We ran HSE06 on a sheet of Sc2SeTe2 (+2.4% uniaxial strain in its plane, at right angles to a shortest lattice vector, other dimensions held) and found that its ionization potential (IP) is 5.74 eV.
When a sheet of Zr2TeS2Se (on the lattice of Sn2TeS2Se) is calculated with MS2, the ionization potential (IP) is 5.20 eV.
We ran WC on a sheet of Bi2Te2Se (remark: doubtful) and found that its ionization potential (IP) is 6.15 eV.
When a 2D form of arsenic selenide (uniaxially strained by +1.2% along a shortest lattice vector) is calculated with WC, the ionization potential (IP) is 5.20 eV.
When a 2D form of Ga3As2N is calculated with PBEsol, the ionization potential (IP) is 4.73 eV.
We ran PBE on a sheet of WMoTe4 and found that its ionization potential (IP) is 4.71 eV.
We ran LDA on a 2D form of Sb4Se3Te3 (in-plane ε_xx = ε_yy = +3%) and found that its ionization potential (IP) is 5.37 eV.
We ran PBE0@PBE on a 2D form of Ga2SeS (remark: doubtful) and found that its ionization potential (IP) is 7.01 eV.